Calculated properties

transition-state theory with Eckart tunneling on r2SCAN-D4//ωB97X-D3(BJ) run on gas-phase protolysis Mo(CH2CHCH2)Cp(CO)2 + HCl → MoCpCl(CO)2 + CH3CHCH2 (remark: the same calculation in ωB97M-V missed its lab check on rates) finished: common logarithm of the high-pressure limiting rate coefficient in cm³ molecule⁻¹ s⁻¹ at 100 °C = -26.4, common logarithm of the high-pressure limiting rate coefficient in cm³ molecule⁻¹ s⁻¹ at 200 °C = -23.6, common logarithm of the high-pressure limiting rate coefficient in cm³ molecule⁻¹ s⁻¹ at 300 °C = -21.8, common logarithm of the high-pressure limiting rate coefficient in cm³ molecule⁻¹ s⁻¹ at 400 °C = -20.4
transition-state theory with Eckart tunneling on r2SCAN-D4//ωB97X-D3(BJ) run on oxidative addition Co(CO)2(NO)(g) + H2O(g) → CoH(OH)(CO)2(NO)(g) (remark: the same calculation in ωB97M-V missed its lab check on rates; spin-contaminated; may be far slower at low pressure) finished: common logarithm of the high-pressure limiting rate coefficient in cm³ molecule⁻¹ s⁻¹ at 100 °C = -27.6, common logarithm of the high-pressure limiting rate coefficient in cm³ molecule⁻¹ s⁻¹ at 200 °C = -24.6, common logarithm of the high-pressure limiting rate coefficient in cm³ molecule⁻¹ s⁻¹ at 300 °C = -22.6, common logarithm of the high-pressure limiting rate coefficient in cm³ molecule⁻¹ s⁻¹ at 400 °C = -21.1
transition-state theory with Eckart tunneling on PW6B95-D3(BJ)//ωB97X-D3(BJ) run on gas-phase reaction Mo(CO)5 + Si(NH2)(OSiH3)3 → MoH(NHSi(OSiH3)3)(CO)5, second reactant: a molecular model of an amino group on oxide; surface modeled: silicon oxynitride (remark: not checked against measurements; the pair has a much lower bound form, so the molecule may stay on the site instead) finished: common logarithm of the high-pressure limiting rate coefficient in cm³ molecule⁻¹ s⁻¹ at 100 °C = -27.8, common logarithm of the high-pressure limiting rate coefficient in cm³ molecule⁻¹ s⁻¹ at 200 °C = -25.5, common logarithm of the high-pressure limiting rate coefficient in cm³ molecule⁻¹ s⁻¹ at 300 °C = -23.9, common logarithm of the high-pressure limiting rate coefficient in cm³ molecule⁻¹ s⁻¹ at 400 °C = -22.7
transition-state theory with Eckart tunneling on PBE0-D3(BJ)//ωB97X-D3(BJ) run on the gas-phase reaction NH3 + SiF(OSiH3)3 → HF + Si(NH2)(OSiH3)3, second reactant: a molecular model of a fluoride; surface modeled: silica (remark: not checked against measurements) finished: common logarithm of the high-pressure limiting rate coefficient in cm³ molecule⁻¹ s⁻¹ at 100 °C = -27.0, common logarithm of the high-pressure limiting rate coefficient in cm³ molecule⁻¹ s⁻¹ at 200 °C = -24.3, common logarithm of the high-pressure limiting rate coefficient in cm³ molecule⁻¹ s⁻¹ at 300 °C = -22.4, common logarithm of the high-pressure limiting rate coefficient in cm³ molecule⁻¹ s⁻¹ at 400 °C = -21.1
transition-state theory with Eckart tunneling on r2SCAN-D4//ωB97X-D3(BJ) run on the gas-phase protolysis Ir(MeCp)(cod) + HCOOH → Ir(HCOO)(cod) + MeCpH, MeCpH: 1-methylcyclopentadiene, cod: 1,5-cyclooctadiene (remark: the same calculation in ωB97M-V missed its lab check on rates; part of the path wasn't followed, so the barrier may be higher) finished: common logarithm of the high-pressure limiting rate coefficient in cm³ molecule⁻¹ s⁻¹ at 100 °C = -25.6, common logarithm of the high-pressure limiting rate coefficient in cm³ molecule⁻¹ s⁻¹ at 200 °C = -23.4, common logarithm of the high-pressure limiting rate coefficient in cm³ molecule⁻¹ s⁻¹ at 300 °C = -21.9, common logarithm of the high-pressure limiting rate coefficient in cm³ molecule⁻¹ s⁻¹ at 400 °C = -20.8
transition-state theory with Eckart tunneling on ωB97M-V//ωB97X-D3(BJ) run on the gas-phase protolysis HfI4 + HCl → HfClI3 + HI (remark: this method missed its lab check on rates) finished: common logarithm of the high-pressure limiting rate coefficient in cm³ molecule⁻¹ s⁻¹ at 100 °C = -16.8, common logarithm of the high-pressure limiting rate coefficient in cm³ molecule⁻¹ s⁻¹ at 200 °C = -15.9, common logarithm of the high-pressure limiting rate coefficient in cm³ molecule⁻¹ s⁻¹ at 300 °C = -15.2, common logarithm of the high-pressure limiting rate coefficient in cm³ molecule⁻¹ s⁻¹ at 400 °C = -14.7
transition-state theory with Eckart tunneling on r2SCAN-D4//ωB97X-D3(BJ) run on formation of YCl2 and HCl from YCl3 and a free H atom via gas-phase abstraction (remark: not checked against measurements) finished: common logarithm of the high-pressure limiting rate coefficient in cm³ molecule⁻¹ s⁻¹ at 100 °C = -19.3, common logarithm of the high-pressure limiting rate coefficient in cm³ molecule⁻¹ s⁻¹ at 200 °C = -16.7, common logarithm of the high-pressure limiting rate coefficient in cm³ molecule⁻¹ s⁻¹ at 300 °C = -15.0, common logarithm of the high-pressure limiting rate coefficient in cm³ molecule⁻¹ s⁻¹ at 400 °C = -14.0
transition-state theory with Eckart tunneling on r2SCAN-D4//ωB97X-D3(BJ) run on the gas-phase reaction WCl5 + C6H5OH → W(OC6H5)Cl4 + HCl, second reactant: a molecular model of a phenolic hydroxyl; surface modeled: an oxidised carbon mask, or a resist (remark: not checked against measurements; strong spin-orbit coupling is left out) finished: common logarithm of the high-pressure limiting rate coefficient in cm³ molecule⁻¹ s⁻¹ at 100 °C = -15.0, common logarithm of the high-pressure limiting rate coefficient in cm³ molecule⁻¹ s⁻¹ at 200 °C = -15.0, common logarithm of the high-pressure limiting rate coefficient in cm³ molecule⁻¹ s⁻¹ at 300 °C = -15.0, common logarithm of the high-pressure limiting rate coefficient in cm³ molecule⁻¹ s⁻¹ at 400 °C = -15.0